Calculated properties

An O atom (neighbours Ga at 1.97 Å (which has 5 O), Zn at 2.11 Å (5 O), In at 2.16 Å (5 O), In at 2.33 Å (4 O); 3.54 Å from the defect) at an O vacancy (charge 0; the missing O was bonded to 2 In, 1 Ga and 1 Zn; nearest metals In at 1.9 Å, Zn at 2.0 Å, Ga at 2.0 Å, In at 2.1 Å and Zn at 3.3 Å) in amorphous InGaZnO4 was studied in LAK on r2SCAN geometries (remark: such values missed their lab check; a learned potential made the glass), where its nuclear quadrupole coupling constant C_Q of ¹⁷O equals 2.69 MHz and its electric field gradient asymmetry parameter equals 0.70. Within LAK on r2SCAN geometries, an O atom (bonded to 3 In; 2.67 Å from the defect) at interstitial H (charge -1; as H on metal; nearest metals In at 1.9 Å, In at 2.0 Å, In at 2.2 Å, In at 3.2 Å and Zn at 3.3 Å) in a-In-Zn-O (cation ratio In:Zn = 5:1) (remark: such values missed their lab check; a learned potential made the glass; usually not the lowest form at this charge) is found to have a nuclear quadrupole coupling constant C_Q of ¹⁷O of 4.56 MHz. Within r²SCAN, an O atom (bonded to 2 In and 1 Zn; 2.75 Å from the defect) at an O vacancy (charge +2; the missing O was bonded to 1 Ga and 2 Zn; nearest metals Zn at 2.0 Å, Ga at 2.1 Å, Zn at 2.3 Å, In at 3.5 Å and Ga at 3.6 Å) in amorphous In-Ga-Zn oxide (In:Ga:Zn = 4:2:3) (remark: such values missed their lab check; a learned potential made the glass) is found to have a nuclear quadrupole coupling constant C_Q of ¹⁷O of 4.16 MHz and an electric field gradient asymmetry parameter of 0.78. Within r2SCAN with semicore states, an O atom (bonded to 1 Ga and 4 Zn at 1.84 to 2.49 Å) in amorphous 1:3:6 indium-gallium-zinc oxide (defect-free, melt-quenched sample 2) (remark: such values missed their lab check; a learned potential made the glass; the sign means little, as η is near 1) is found to have a nuclear quadrupole coupling constant C_Q of ¹⁷O of 2.67 MHz. An O atom (bonded to 1 In and 2 Ga; 2.86 Å from the defect) at an O vacancy holding two H (charge 0; as two H on metals; the missing O was bonded to 1 In and 2 Ga; nearest metals Ga at 1.8 Å, In at 2.1 Å, Ga at 2.9 Å, Ga at 3.0 Å and Ga at 3.3 Å) in amorphous In-Ga oxide (In:Ga = 1:1) was studied in HSE06 on r2SCAN geometries (remark: such values missed their lab check; a learned potential made the glass; includes a lasting rearrangement of the glass), where its nuclear quadrupole coupling constant C_Q of ¹⁷O equals 5.74 MHz. Within r²SCAN, an O atom (bonded to 3 In and 1 Zn; 3.11 Å from the defect) at an O vacancy holding one H (charge -1; as H on metal; the missing O was bonded to 4 Zn; nearest metals Zn at 1.5 Å, Zn at 1.7 Å, In at 2.1 Å, Zn at 2.7 Å and Zn at 3.3 Å) in amorphous In-Ga-Zn oxide (In:Ga:Zn = 1:1:4) (remark: such values missed their lab check; a learned potential made the glass; it may ionize in a larger cell; metals trap two of the electrons, and in HSE06 such forms are almost never as stable as charge +1) is found to have a nuclear quadrupole coupling constant C_Q of ¹⁷O of -2.23 MHz and an electric field gradient asymmetry parameter of 0.39. Within LAK on r2SCAN geometries, an O atom (neighbours Zn at 1.92 Å (which has 4 O), Zn at 1.94 Å (3 O), Zn at 2.05 Å (4 O), In at 2.14 Å (6 O); 2.52 Å from the defect) at an O vacancy (charge 0; the missing O was bonded to 2 In and 2 Zn; nearest metals Zn at 1.7 Å, In at 1.8 Å, In at 2.1 Å, Zn at 2.9 Å and Zn at 3.5 Å) in amorphous In-Zn oxide (In:Zn = 1:2) (remark: such values missed their lab check; a learned potential made the glass; it may ionize in a larger cell) is found to have a nuclear quadrupole coupling constant C_Q of ¹⁷O of -2.04 MHz and an electric field gradient asymmetry parameter of 0.79. An O atom (bonded to 3 In; 3.83 Å from the defect) at interstitial H (charge -1; as a hydroxyl; nearest metals In at 2.6 Å, In at 2.7 Å, In at 2.8 Å, In at 2.9 Å and In at 2.9 Å) in amorphous In2O3 was studied in LAK on r2SCAN geometries (remark: such values missed their lab check; a learned potential made the glass; it may ionize in a larger cell; metals trap two of the electrons, and in HSE06 such forms are almost never as stable as charge +1; includes a lasting rearrangement of the glass), where its nuclear quadrupole coupling constant C_Q of ¹⁷O equals 4.59 MHz. Within HSE06 on r2SCAN geometries, an O atom (bonded to 3 In at 2.03 to 2.12 Å) in amorphous In-Ga-Zn oxide (In:Ga:Zn = 3:1:2) (defect-free, quenched sample 3) (remark: such values missed their lab check; a learned potential made the glass) is found to have a nuclear quadrupole coupling constant C_Q of ¹⁷O of 6.40 MHz. Within HSE06 on r2SCAN geometries, an O atom (bonded to 2 In and 2 Ga; to 1 In and 2 Ga without the defect; 2.74 Å from the defect) at an O vacancy (charge 0; the missing O was bonded to 1 In and 2 Ga; nearest metals Ga at 1.6 Å, Ga at 1.7 Å, In at 2.0 Å, Ga at 3.0 Å and Ga at 3.3 Å) in amorphous 1:4:1 indium-gallium-zinc oxide (remark: such values missed their lab check; a learned potential made the glass) is found to have a nuclear quadrupole coupling constant C_Q of ¹⁷O of -3.21 MHz. An O atom (bonded to 3 Ga; 2.60 Å from the defect) at an O vacancy holding one H (charge -1; as H on metal; the missing O was bonded to 3 Ga; nearest metals Ga at 1.9 Å, Ga at 2.0 Å, Ga at 2.6 Å, Ga at 3.2 Å and Ga at 3.4 Å) in amorphous In-Ga oxide (In:Ga = 1:5) was studied in r²SCAN (remark: such values missed their lab check; a learned potential made the glass; metals trap two of the electrons, and in HSE06 such forms are almost never as stable as charge +1), where its nuclear quadrupole coupling constant C_Q of ¹⁷O equals 5.08 MHz and its electric field gradient asymmetry parameter equals 0.61. An O atom (bonded to 3 In and 1 Ga; 3.35 Å from the defect) at interstitial H (charge +1; as a hydroxyl; nearest metals In at 2.5 Å, In at 2.8 Å, In at 2.9 Å, In at 3.1 Å and In at 3.1 Å) in amorphous 3:1:1 indium-gallium-zinc oxide was studied in HSE06 on r2SCAN geometries (remark: such values missed their lab check; a learned potential made the glass), where its nuclear quadrupole coupling constant C_Q of ¹⁷O equals 3.09 MHz. Within LAK on r2SCAN geometries, an O atom (bonded to 1 In, 1 Ga and 1 Zn; 3.19 Å from the defect) at an O vacancy (charge +2; the missing O was bonded to 1 In, 1 Ga and 1 Zn; nearest metals Zn at 2.3 Å, Ga at 2.7 Å, In at 3.0 Å, In at 3.1 Å and Ga at 3.4 Å) in amorphous 2:1:2 indium-gallium-zinc oxide (remark: such values missed their lab check; a learned potential made the glass; the sign means little, as η is near 1) is found to have a nuclear quadrupole coupling constant C_Q of ¹⁷O of 4.82 MHz. Within LAK on r2SCAN geometries, an O atom (bonded to 2 In, 1 Ga and 1 Zn; 3.70 Å from the defect) at interstitial H (charge -1; as a hydroxyl; nearest metals Zn at 2.5 Å, In at 2.6 Å, Zn at 2.6 Å, Zn at 2.9 Å and Zn at 3.0 Å) in amorphous 1:1:2 indium-gallium-zinc oxide (remark: such values missed their lab check; a learned potential made the glass; it may ionize in a larger cell; metals trap two of the electrons, and in HSE06 such forms are almost never as stable as charge +1; includes a lasting rearrangement of the glass; the sign means little, as η is near 1) is found to have a nuclear quadrupole coupling constant C_Q of ¹⁷O of 2.69 MHz. Within r²SCAN, an O atom (bonded to 1 In, 1 Ga and 1 Zn; 3.60 Å from the defect) at interstitial H (charge -1; as a hydroxyl; nearest metals In at 2.4 Å, In at 2.6 Å, Zn at 2.6 Å, In at 2.6 Å and In at 3.3 Å) in amorphous 2:1:1 indium-gallium-zinc oxide (remark: such values missed their lab check; a learned potential made the glass; it may ionize in a larger cell; metals trap two of the electrons, and in HSE06 such forms are almost never as stable as charge +1) is found to have a nuclear quadrupole coupling constant C_Q of ¹⁷O of 5.71 MHz and an electric field gradient asymmetry parameter of 0.62. An O atom (bonded to 1 In and 3 Zn; to 1 In and 2 Zn without the defect; 2.84 Å from the defect) at an O vacancy holding two H (charge +2; as one H on metal and a hydroxyl; the missing O was bonded to 1 In and 3 Zn; nearest metals Zn at 2.0 Å, Zn at 2.3 Å, Zn at 2.4 Å, In at 2.4 Å and Zn at 3.2 Å) in a-In-Zn-O (cation ratio In:Zn = 1:3) was studied in r²SCAN (remark: such values missed their lab check; a learned potential made the glass), where its nuclear quadrupole coupling constant C_Q of ¹⁷O equals 3.38 MHz and its electric field gradient asymmetry parameter equals 0.24.